Calculated properties

formula; space group; method; volume [A^3/atom]
Ni3ZnC; #221; HISS; 10.2
Th4N4Br3Cl; #107; DFT (r2SCAN); 21.3